DFT results

Formula & Space group & System & Theory & Result \\
\hline
MgZnO2 & P-4m2 & +2.4% biaxial strain in the (100) plane, other dimensions held & PBE & ΔE vs. the undeformed cell 11.42 meV atom⁻¹; ⟨σ$_{∥}$⟩ (tension positive) 6.181 GPa \\
monoclinic ruthenium cobalt nickel germanide RuCoNi$_{2}$Ge$_{4}$ & Pm & +1.5% (001) biaxial strain & MACE-MPA-0 (machine-learned potential) & ΔE vs. the undeformed cell 4.564 meV atom⁻¹; ⟨σ$_{∥}$⟩ (tension positive) 3.358 GPa \\
Co4GeSi3 & P21 & +1.5% uniaxial strain along [001], other dimensions held & GFN1-xTB (tight binding) & ΔE vs. the undeformed cell 2.283 meV atom⁻¹; uniaxial tensile stress (negative in compression) 3.872 GPa \\
monoclinic titanium vanadium boride Ti$_{3}$VB$_{4}$ & Pm & under biaxial strain of +3% in the (001) plane, other dimensions fixed & PET-MAD-S 1.6 (machine-learned potential) & ΔE vs. the undeformed cell 24.85 meV atom⁻¹; ⟨σ$_{∥}$⟩ (tension positive) 12.44 GPa \\
epsilon-CoSi & - & ε_[001] = -3%, uniaxial & PET-OMat-S (machine-learned potential) & ΔE vs. the undeformed cell 9.465 meV atom⁻¹; uniaxial tensile stress (negative in compression) -9.634 GPa \\
orthorhombic Mg$_{3}$FeSi$_{2}$O$_{8}$ & Pmc2$_{1}$ & +2.25% uniaxial deformation along [010], cell otherwise fixed & SevenNet-0 (machine-learned potential) & ΔE vs. the undeformed cell 4.309 meV atom⁻¹; uniaxial tensile stress (negative in compression) 5.566 GPa \\
BiSbTe3 & - & sheet, +1.6% biaxial strain in its plane & LDA & ΔE vs. the undeformed cell 3.624 meV atom⁻¹; average in-plane stress σ$_{2D}$ (+ tensile, − compressive) 1.181 N/m \\
monoclinic HfTi$_{2}$SiO$_{8}$ & C2/m & under biaxial strain of +2% in the (001) plane, other dimensions fixed & MACE-MPA-0 (machine-learned potential) & ΔE vs. the undeformed cell 13.25 meV atom⁻¹; ⟨σ$_{∥}$⟩ (tension positive) 9.854 GPa \\
4H-SiC & P6$_{3}$mc & under biaxial strain of +1.5% in the (0001) plane, other dimensions fixed & GFN1-xTB (tight binding) & ΔE vs. the undeformed cell 8.016 meV atom⁻¹; ⟨σ$_{∥}$⟩ (tension positive) 7.338 GPa \\
ScAlO3 perovskite & Pnma & +1.2% biaxial strain in the (001) plane & rigid-ion Morse (force field) & ΔE vs. the undeformed cell 3.726 meV atom⁻¹; ⟨σ$_{∥}$⟩ (tension positive) 5.113 GPa \\
Sb$_{8}$Se$_{6}$Te$_{5}$S & - & 2D sheet, ε$_{biax}$ = +3% in plane & PET-MAD-S 1.6 (machine-learned potential) & ΔE vs. the undeformed cell 6.038 meV atom⁻¹; average in-plane stress σ$_{2D}$ (+ tensile, − compressive) 1.270 N/m \\
trigonal ordered MoS$_{0.75}$Se$_{1.25}$ & P3m1 & +1.6% (0001) biaxial strain & MACE-MPA-0+D3(BJ) (machine-learned potential) & ΔE vs. the undeformed cell 7.662 meV atom⁻¹; ⟨σ$_{∥}$⟩ (tension positive) 3.802 GPa \\
tetragonal lithium indium oxide LiInO$_{2}$ & I4$_{1}$/amd & +1.2% (100) biaxial strain & PET-OMat-S (machine-learned potential) & ΔE vs. the undeformed cell 1.284 meV atom⁻¹; ⟨σ$_{∥}$⟩ (tension positive) 1.453 GPa \\
monoclinic iridium platinum palladium silicide IrPt$_{2}$PdSi$_{4}$ & Pm & ε_[001] = -1.5%, uniaxial & MACE-MPA-0 (machine-learned potential) & ΔE vs. the undeformed cell 1.796 meV atom⁻¹; uniaxial tensile stress (negative in compression) -2.556 GPa \\
orthorhombic titanium vanadium silicide TiVSi$_{4}$ & Amm2 & ε_[001] = +3%, uniaxial & PET-OMat-S (machine-learned potential) & ΔE vs. the undeformed cell 6.147 meV atom⁻¹; uniaxial tensile stress (negative in compression) 4.636 GPa \\
alumotantite (AlTaO$_{4}$) & - & +0.5% (010) biaxial strain & PET-MAD-S 1.6 (machine-learned potential) & ΔE vs. the undeformed cell 0.685 meV atom⁻¹; ⟨σ$_{∥}$⟩ (tension positive) 2.214 GPa \\
trigonal ordered Cd$_{0.75}$Zn$_{0.25}$Se & P3m1 & ε_[11$\bar{2}$0] = +1.5%, uniaxial & PET-MAD-S 1.6 (machine-learned potential) & ΔE vs. the undeformed cell 0.864 meV atom⁻¹; uniaxial tensile stress (negative in compression) 0.709 GPa \\
rutile TiO$_{2}$ & - & +1.2% (001) biaxial strain & PBEsol & ΔE vs. the undeformed cell 3.033 meV atom⁻¹; ⟨σ$_{∥}$⟩ (tension positive) 4.212 GPa \\
orthorhombic W-Ag compound W$_{6}$Ag & Fmmm & -1.6% (100) biaxial strain & EAM (force field) & ΔE vs. the undeformed cell 11.65 meV atom⁻¹; ⟨σ$_{∥}$⟩ (tension positive) -7.227 GPa \\
Mg3CdN2I2 & Cmm2 & +2.4% uniaxial strain along [010], other dimensions held & PET-OMat-S (machine-learned potential) & ΔE vs. the undeformed cell 4.592 meV atom⁻¹; uniaxial tensile stress (negative in compression) 2.628 GPa \\
orthorhombic hafnium tin oxide HfSnO$_{4}$ & Cmmm & +0.8% (001) biaxial strain & PBE & ΔE vs. the undeformed cell 1.491 meV atom⁻¹; ⟨σ$_{∥}$⟩ (tension positive) 2.525 GPa \\
monoclinic lanthanum lutetium yttrium oxide LaLuY$_{2}$O$_{6}$ & Pm & -3% uniaxial deformation along [010], cell otherwise fixed & r²SCAN & ΔE vs. the undeformed cell 10.76 meV atom⁻¹; uniaxial tensile stress (negative in compression) -7.832 GPa \\
FePtPdNi & Pmmm & +2% uniaxial strain along [001], other dimensions held & EAM (force field) & ΔE vs. the undeformed cell 4.049 meV atom⁻¹; uniaxial tensile stress (negative in compression) 4.972 GPa \\
In3AlO6 & R3 & -2.4% biaxial strain in the (10-10) plane & PBE & ΔE vs. the undeformed cell 12.07 meV atom⁻¹; ⟨σ$_{∥}$⟩ (tension positive) -6.583 GPa \\
monoclinic SnSi$_{2}$O$_{6}$ & C2 & ε_[100] = -1%, uniaxial & MACE-MPA-0 (machine-learned potential) & ΔE vs. the undeformed cell 0.227 meV atom⁻¹; uniaxial tensile stress (negative in compression) -0.488 GPa \\
Si7Ge & P-43m & +2.4% biaxial strain in the (001) plane, other dimensions held & GFN1-xTB (tight binding) & ΔE vs. the undeformed cell 13.48 meV atom⁻¹; ⟨σ$_{∥}$⟩ (tension positive) 3.714 GPa \\
monoclinic ordered AlP$_{0.75}$As$_{0.25}$ & Pm & under biaxial strain of +1.5% in the (100) plane, other dimensions fixed & PET-OMAD-S+D3(BJ) (machine-learned potential) & ΔE vs. the undeformed cell 5.553 meV atom⁻¹; ⟨σ$_{∥}$⟩ (tension positive) 2.801 GPa \\
monoclinic cesium rubidium bromide Cs$_{5}$RbBr$_{6}$ & P2/m & ε_[100] = -0.8%, uniaxial & PET-OMAD-S+D3(BJ) (machine-learned potential) & ΔE vs. the undeformed cell 0.205 meV atom⁻¹; uniaxial tensile stress (negative in compression) -0.241 GPa \\
nitratine (NaNO$_{3}$) & R$\bar{3}$c & ε_[11$\bar{2}$0] = -1%, uniaxial & PBE & ΔE vs. the undeformed cell 0.152 meV atom⁻¹; uniaxial tensile stress (negative in compression) -0.369 GPa \\
ordered CdS₀.₂₅Se₀.₂₅Te₀.₅ & No. 156 & (0001) plane strained biaxially by +1.5%, remaining dimensions unchanged & MACE-MPA-0 (machine-learned potential) & ΔE vs. the undeformed cell 3.848 meV atom⁻¹; ⟨σ$_{∥}$⟩ (tension positive) 1.221 GPa \\
tetragonal yttrium scandium nitride YScN$_{2}$ & P4/mmm & -4.5% uniaxial deformation along [100], cell otherwise fixed & PBEsol & ΔE vs. the undeformed cell 33.23 meV atom⁻¹; uniaxial tensile stress (negative in compression) -18.90 GPa \\
In2Ge2O7 & Fd-3m & +0.5% biaxial strain in the (110) plane & r²SCAN & ΔE vs. the undeformed cell 0.572 meV atom⁻¹; ⟨σ$_{∥}$⟩ (tension positive) 1.756 GPa \\